{"formula": "CsKRb2Br4F4", "sg": "Amm2", "xc": "r²SCAN+D4", "average ε∞": 2.714, "orientationally averaged refractive index in the long-wavelength limit": 1.647}
{"formula": "CaScSb", "sg": "No. 129", "xc": "r2SCAN", "out-of-plane (c-axis) ρλ product [10⁻¹⁶ Ω m²]": 38.68}
{"formula": "SrRuTeO6", "sg": "No. 149", "case": "-2.4% uniaxial strain along [0001], other dimensions held", "xc": "mBJ", "magnetization M [μB per atom]": 0.22}
{"formula": "K6Hg3O", "sg": "No. 12", "xc": "r2SCAN", "remark": "without LO-TO splitting", "highest phonon wavenumber at q = 0 (without LO–TO splitting) [1/cm]": 285}